DFT results

Crystal, Case, Functional, Ni–S(ligand) distance (mean) [Å], Average Ni–OH₂ bond length [Å], Number of solute–H···OH₂ hydrogen bonds to the outer waters, "Hydrogen-bond number N_HB (donor: outer waters, acceptor: solute)"
aqueous-phase [Ni(CH₄N₂S)(H₂O)₅]2+, "octahedral, triplet, ligand bound by 1 S; ligand, in any protonation state: thiourea", B3LYP-D4/C-PCM with 12 explicit outer waters, 2.468, 2.104, 9, 3